First-principles data

1. CdZn3Sb8 (space group P1): DFT (r2SCAN) computed band gap Eg 0.79 eV